First-principles data

Calculations on Pb2HgSTe2 (#156) with RPBE yield a formation energy per atom of -0.24 eV/atom. Calculations on HfTiGe2 (#38) ((001)-plane biaxial strain: +2%) with GGA-PBEsol (remark: doubtful) yield a mean magnitude of the group velocity on the Fermi surface of 3.550 10⁵ m/s. With BLYP, we obtain for Bi2CoNiO6 (P4mm) a N(E) within ~0.2 eV of EF of 0.395 states/eV per atom, a degree of spin polarisation around EF of -36.72 % and a maximum local spin moment of 0.734 μB. With PET-OMAD-S (machine-learned potential), we obtain for Sc2In3Al3N8 (#35) a K0 of 156 GPa.